Simulation summary

Calculations on C3H4N6O2 (space group P21/c) with r2SCAN+rVV10 yield a carbon 2p occupation number per atom of 2.6, an occupied C 2p band center relative to the valence band maximum of -5.48 eV, a hydrogen 1s occupation number per atom of 0.7, an occupied H 1s band center relative to the valence band maximum of -5.30 eV, an oxygen 2p occupation number per atom of 4.4 and an occupied O 2p band center relative to the valence band maximum of -3.25 eV. With DFT (r2SCAN), we obtain for Sc4BiS2 (space group Cmcm) an avg. Bader vol. (Sc) of 13.5 Å3, an avg. Bader vol. (Bi) of 40.4 Å3 and an avg. Bader vol. (S) of 25.8 Å3.